Crystal	Space group	Functional	Calculated Eg [eV]
Ca3LaCo4N4	P-42m	r2SCAN	0.0